Compound & Space group & System & Method & Remark & Result \\
\hline
Ti$_3$MoCoAl$_5$ & P4mm, No. 99 & - & r2SCAN meta-GGA & - & density 4.842 g/cm³; mean distance to the nearest neighbour 2.683 Å; lattice constant a 2.789 Å; lattice constant c 19.11 Å; mean distance from the Mo site to its 12 nearest neighbours 2.806 Å \\
MnNF & Pmn2$_1$, No. 31 & 4 GPa & DFT (PBEsol) & doubtful: it relaxed to a cell whose proportions differ from the given one's by over 8% & volume 9 Å³ per atom \\
Au$_2$Ge & Fm$\bar{3}$m, No. 225 & with the lattice vectors of Au$_2$Si & SCAN & - & density of states within about 0.2 eV of the Fermi level 0.338 states/eV per atom; mean Fermi velocity 12.21 10⁵ m/s \\
SbAlO$_3$ & R3m, No. 160 & - & HSE06+BSE & - & reflectance at 589 nm 16.12 %; refractive index at 589 nm 2.341 \\